First-principles data

tetragonal ordered Ni3Ga0.75Al0.25 in #123 / r²SCAN / nearest neighbours (Ni–Al) 2.49 Å / nearest neighbours (Ni–Ni) 2.49 Å / nearest neighbours (Ni–Ga) 2.50 Å
monoclinic Bi2Sn5In2 in #12 / r²SCAN+rVV10 / nearest neighbours (In–Sn) 3.10 Å / nearest neighbours (Sn–Bi) 3.15 Å
monoclinic AuBiOS in #12 / r²SCAN / nearest neighbours (Bi–O) 2.26 Å / nearest neighbours (Au–S) 2.38 Å
Tl2CaUTe4 in P2/m / r²SCAN+rVV10 / nearest neighbours (U–Te) 3.04 Å / nearest neighbours (Ca–Te) 3.16 Å / nearest neighbours (Tl–Te) 3.38 Å
hexagonal Ga2FeMg6 in #189 / r²SCAN / nearest neighbours (Mg–Fe) 2.75 Å / nearest neighbours (Mg–Ga) 2.87 Å
CsCdZnCl5 in C2/c / r²SCAN+rVV10 / nearest neighbours (Zn–Cl) 2.27 Å / nearest neighbours (Cd–Cl) 2.49 Å / nearest neighbours (Cs–Cl) 3.32 Å
hexagonal Zr3GeN2 in #194 / r²SCAN / nearest neighbours (Zr–N) 2.28 Å / nearest neighbours (Zr–Ge) 2.86 Å
rhombohedral Co3Ni3Se8 in #166 / r²SCAN / nearest neighbours (Ni–Se) 2.28 Å / nearest neighbours (Co–Se) 2.37 Å